Computed values

Task: estimate the RPBE result for Y on Al's site paired with one Al vacancy in Al3Y (P63/mmc) (remark: the same calculation in r2SCAN missed its lab check on diffusion in compounds).
Answer: Em in the basal plane 2.26 eV, basal-plane diffusion activation energy Q, E_f + Em, stoichiometric composition at 300 °C 5.33 eV, migration barrier along c 1.35 eV and activation enthalpy for diffusion parallel to c, ΔHf + ΔHm, at stoichiometry and 300 °C 4.42 eV